First-principles data

Compound, Space group, Method, Calculated energy gap [eV]
rhombohedral GeSnAs2, "R3m, no. 160", r2SCAN+rVV10, 0.0
ZrTiCN, P4/mmm, WC, 0.0